Simulation summary

Mg$_{14}$ZnAlO$_{16}$ in Pmmm by DFT-r2SCAN => nearest neighbours (Al–O) 1.83 Å, nearest neighbours (Mg–O) 1.99 Å, nearest neighbours (Zn–O) 2.10 Å